cubic perovskite barium manganite, neutral barium vacancy defect (Vac_Ba), 40-site supercell | GGA-PBEsol | mean outward shift of the defect site's first shell of neighbours 0.016 Å | largest shift of a host atom 0.091 Å
Hf2Zr4CN5 (P3m1), neutral zirconium vacancy defect (Vac_Zr) (site 4 of 4), 36-site supercell | GGA-PBEsol | mean outward shift of the defect site's first shell of neighbours 0.079 Å | largest shift of a host atom 0.098 Å
TaSnS2 (P6_3/mmc), neutral sulfur vacancy defect (Vac_S), 32-site supercell | GGA-PBEsol | mean outward shift of the defect site's first shell of neighbours -0.088 Å | largest shift of a host atom 0.093 Å
MoCrC2 (P6_3/mmc), neutral molybdenum on the chromium site (Mo_Cr), 32-site supercell | GGA-PBEsol | mean outward shift of the defect site's first shell of neighbours 0.057 Å | largest shift of a host atom 0.059 Å
SnSb2Te4 (R-3m), neutral tellurium on the tin site (Te_Sn), 28-site supercell | rev-vdW-DF2 | mean outward shift of the defect site's first shell of neighbours 0.048 Å | largest shift of a host atom 0.122 Å
PbCdSeTe (R3m), neutral tellurium on the selenium site (Te_Se), 28-site supercell | r²SCAN | mean outward shift of the defect site's first shell of neighbours 0.102 Å | largest shift of a host atom 0.112 Å
Pt2AgZn (Pmmm), neutral zinc vacancy defect (Vac_Zn), +1% biaxial strain in the (100) plane ({100} in the parent tetragonal cell), 32-atom supercell | GGA-PBEsol | mean outward shift of the defect site's first shell of neighbours -0.033 Å | largest shift of a host atom 0.112 Å
B-niobia (C2/c), neutral oxygen vacancy defect (Vac_O) (next to 3 Nb), 28-site supercell | GGA-PBE | mean outward shift of the defect site's first shell of neighbours 0.047 Å | largest shift of a host atom 0.211 Å
MgCd2Zn3O6 (Cm), neutral cadmium vacancy defect (Vac_Cd) (site 1 of 2), 36-site supercell | r²SCAN | mean outward shift of the defect site's first shell of neighbours 0.048 Å | largest shift of a host atom 0.168 Å
LiSbSe2 (R-3m), neutral Sb vacancy, 28-atom cell | GGA-PBEsol | mean outward shift of the defect site's first shell of neighbours 0.103 Å | largest shift of a host atom 0.149 Å
wurtzite magnesium sulphide (P6_3mc), neutral sulfur vacancy defect (Vac_S), 36-atom simulation cell, +1.6% equibiaxial strain parallel to (0001) | GGA-PBEsol | mean outward shift of the defect site's first shell of neighbours -0.204 Å | largest shift of a host atom 0.272 Å
Ta2NbN3 (P-6), neutral tantalum vacancy defect (Vac_Ta) (3-fold site), 36-site supercell | GGA-PBE | mean outward shift of the defect site's first shell of neighbours 0.041 Å | largest shift of a host atom 0.042 Å
cobalt antimony sulfide (P2_13), neutral sulfur on the cobalt site (S_Co), 24-site supercell | GGA-PBE | mean outward shift of the defect site's first shell of neighbours 0.231 Å | largest shift of a host atom 0.278 Å
CuZr2Sb3 (P-4m2), neutral Sb vacancy (8-fold site), 24-atom cell | GGA-PBEsol | mean outward shift of the defect site's first shell of neighbours -0.011 Å | largest shift of a host atom 0.061 Å
WTaS4 (P-6m2), neutral tantalum on the tungsten site (Ta_W), 24-site supercell | PBE+D3(BJ) | mean outward shift of the defect site's first shell of neighbours 0.026 Å | largest shift of a host atom 0.028 Å
ordered GaSe0.5S0.5 (P6_3mc), neutral selenium vacancy defect (Vac_Se), 32-atom simulation cell, -1.5% equibiaxial strain parallel to (0001) | PBE+D3(BJ) | mean outward shift of the defect site's first shell of neighbours -0.232 Å | largest shift of a host atom 0.244 Å